At the PET-OMat-S (machine-learned potential) level, B2Al4N5P [#156] shows a formation enthalpy of -0.76 eV/atom. At the r²SCAN level, Sn2SrCs2Se4 [#12] shows a formation enthalpy of -1.26 eV/atom. At the HSE06 level, Ga3InSbAs3 [#6] shows a formation enthalpy of -0.36 eV/atom. According to HSE06, Pb7Si [#215] (remark: doubtful: it includes the strain energy of another functional's geometry) has a formation enthalpy of 0.31 eV/atom. According to HSE06, ZnAuTi4 [#123] (remark: doubtful: it includes the strain energy of another functional's geometry) has a formation enthalpy of -0.26 eV/atom. At the vdW-DF2 level, CuCs2Fr2Br3 [#65] shows a formation enthalpy of -1.53 eV/atom. At the r²SCAN level, ZnPb3S2Se2 [#160] shows a formation enthalpy of -0.62 eV/atom. At the r²SCAN level, ZnCd3Te4 [#6] shows a formation enthalpy of -0.55 eV/atom. At the HSE06 level, HfNa2SO6 [#148] shows a formation enthalpy of -1.90 eV/atom. According to PBEsol, K4CsH5 [#12] has a formation enthalpy of -0.20 eV/atom. At the MS1 level, SnHf2S2Se4 [#156] (remark: doubtful: it includes the strain energy of another functional's geometry) shows a formation enthalpy of -1.06 eV/atom. At the rev-vdW-DF2 level, K3ScBr6 [C2/m] shows a formation enthalpy of -2.07 eV/atom. According to HSE06, Sn3CSi2 [#44] has a formation enthalpy of 0.51 eV/atom. According to r²SCAN, Sr2MgS3 [P-3m1] has a formation enthalpy of -2.15 eV/atom. According to HSE06, HgSrO2 [#194] has a formation enthalpy of -1.71 eV/atom. At the r²SCAN level, Au2RbCs3AsP [#6] shows a formation enthalpy of -0.60 eV/atom. At the PBEsol level, AlScCu2Cl8 [#5] (remark: doubtful: it relaxed to a cell whose proportions differ from the given one's by over 8%) shows a formation enthalpy of -1.35 eV/atom. At the HSE06 level, GaAlAsSb [#9] shows a formation enthalpy of -0.39 eV/atom. At the rSCAN level, HgCd3Sb4As3P [#160] (remark: doubtful: it includes the strain energy of another functional's geometry) shows a formation enthalpy of 0.13 eV/atom. According to r2SCAN+rVV10, Ni2MoZrGe4 [#99] has a formation enthalpy of -0.37 eV/atom. At the RPA@r2SCAN level, Nb2Mn [I4/mmm] shows a formation enthalpy of -0.07 eV/atom. According to PBEsol, Ga4ZnMgO8 [#216] has a formation enthalpy of -2.07 eV/atom. According to SOGGA, Al2RhRu2Mo [#99] has a formation enthalpy of -0.51 eV/atom. According to PET-MAD-S 1.6 (machine-learned potential), GaMg2Ag [#160] has a formation enthalpy of -0.09 eV/atom.